crystal & space group & system & functional & enthalpy of deformation (42% strain in shear) [meV per atom] & enthalpy of deformation (45.5% strain in shear) [meV per atom] & enthalpy of deformation (49% strain in shear) [meV per atom] \\
\hline
InAs & F-43m & under a constant hydrostatic tension of 2 GPa, in shear on (111) along [11-2], other stresses relaxed, stress and strain counted from the hydrostatic state & r²SCAN & 231.5 & 259.2 & 286.0 \\